Calculated properties

compound, symmetry, system, theory, surface energy σ [J/m^2]
ordered Hf0.8Zr0.2N, "I4/m, #87", (001) face, PBEsol, 1.68